Calculated properties

Task: estimate the DFT-PBEsol result for monoclinic ordered Mg₀.₇₅Zn₀.₂₅WO₄ in C2.
Answer: hole effective mass mh* harmonically averaged over directions 2.393 m₀ and alloy formation enthalpy from the P2/c parent compounds ZnWO₄ and MgWO₄ -0.325 meV per atom

Q: What does AM05 give for cubic Al₈Ru₃FeTi₄ in P4̄3m?
A: The hole effective mass mh* harmonically averaged over directions is 0.932 m₀ and the alloy formation enthalpy from the F4̄3m parent compounds TiRuAl₂ and TiFeAl₂ is 1.793 meV per atom.

Q: What does DFT-PBEsol give for La2In2Zn2TeSe5 in Pm?
A: The hole effective mass mh* harmonically averaged over directions is 0.800 m₀, the Hill shear modulus is 15.38 GPa, the Young's modulus (Voigt–Reuss–Hill average) is 38.23 GPa, the highest Gamma-point phonon wavenumber of the calculated cell is 214.2 1/cm, the alloy formation enthalpy from the P21/m parent compounds LaInZnTe₃ and LaInZnSe₃ is 6.302 meV per atom and the isotropic Poisson ratio (VRH) is 0.242.

Task: estimate the MS0 result for orthorhombic SrBa₂Na₃AsSb₂ in Amm2.
Answer: hole effective mass mh* harmonically averaged over directions 0.317 m₀ and alloy formation enthalpy from the P6̄2m parent compounds Na₃Ba₃AsSb₂ and Na₃Sr₃AsSb₂ 1.336 meV per atom

Q: What does SCAN give for monoclinic AlKS₂ in C2/c?
A: The hole effective mass mh* harmonically averaged over directions is 2.368 m₀ and the median optical transition energy is 7.765 eV.

Q: What does HISS give for orthorhombic Ca₃SO₅ in Imm2 (remark: doubtful)?
A: The hole effective mass mh* harmonically averaged over directions is 2.465 m₀.

Q: What does DFT-PBEsol give for trigonal Cd₂RaP₂ in P3̄m1?
A: The hole effective mass mh* harmonically averaged over directions is 0.138 m₀, the Hill shear modulus is 33.02 GPa, the Young's modulus (Voigt–Reuss–Hill average) is 82.90 GPa, the stiffness matrix element C11 is 104.7 GPa and the stiffness matrix element C12 is 31.37 GPa.

Task: estimate the DFT-HSE06 result for Ca2Ag2BiSb in Pmc21.
Answer: hole effective mass mh* harmonically averaged over directions 0.080 m₀ and alloy formation enthalpy from the Pnma parent compounds CaAgSb and CaAgBi 1.551 meV per atom

Q: What does mBEEF give for YTlGeBr6 in P312?
A: The hole effective mass mh* harmonically averaged over directions is 2.232 m₀.

Task: estimate the DFT-PBEsol result for rhombohedral In₄ZnP₄S in R3m.
Answer: hole effective mass mh* harmonically averaged over directions 0.160 m₀

Q: What does DFT-HSE06 give for LiCu2TaSeS3 in Cm (remark: doubtful)?
A: The hole effective mass mh* harmonically averaged over directions is 0.853 m₀.

Q: What does DFT-r2SCAN give for orthorhombic SnSr₂P₂ in Cmc2₁?
A: The hole effective mass mh* harmonically averaged over directions is 0.373 m₀.

Q: What does DFT-r2SCAN give for triclinic Hg₃ZnBeTe₅ in P1?
A: The hole effective mass mh* harmonically averaged over directions is 0.149 m₀ and the alloy formation enthalpy from the I4̄ parent compounds BeZn₄Te₅ and BeHg₄Te₅ is 3.204 meV per atom.

Q: What does r²SCAN+D3(BJ) give for WSSe in Pnma?
A: The hole effective mass mh* harmonically averaged over directions is 0.755 m₀.

Task: estimate the DFT-r2SCAN result for monoclinic ordered In₀.₆Al₀.₂Ga₀.₂Sb₀.₂As₀.₈ in Cm (remark: doubtful: the gap is so narrow that the bands may be inverted).
Answer: hole effective mass mh* harmonically averaged over directions 0.070 m₀

Q: What does r²SCAN+D3(BJ) give for rhombohedral LuH₂Br in R3̄m?
A: The hole effective mass mh* harmonically averaged over directions is 0.238 m₀.